First-principles data

At the GGA-PBEsol level, the (101) surface of V8Pt (space group I4/mmm) (11.4 Å film) shows a workfunction of 3.83 eV.
At the GGA-PBEsol level, a (110) slab of cubic Eu2H6Ru (space group Fm-3m) (10.4 Å thick film) shows a workfunction of 2.64 eV.